First-principles data

crystal; symmetry; theory; remark; net magnetic moment μ [μB per atom]
PbCd(SeO4)2; P321; r2SCAN; -; 0.00
PbAl2O4; Amm2; PBE; -; 0.00
YbSBr; Pmmn; r²SCAN+rVV10; the magnetic order is undecided; 0.00
Sm3AgSiS7; P6_3; r2SCAN; 4f moments left out; 0.00
GdCuPb; P63mc; r2SCAN; -; 0.00
CuNi(OH)2F2; P2_1; r²SCAN+rVV10; -; 0.00
P2SeS2; Cm; r²SCAN+rVV10; -; 0.00
USiO5; P4/n; r2SCAN; -; 0.00